| crystal | symmetry | functional | volume [Å^3/atom] |
|---|---|---|---|
| As₄HfNi₄ | Pm | r²SCAN+rVV10 | 14.6 |
| BiCoS₅Y | P1 | r²SCAN+rVV10 | 21.9 |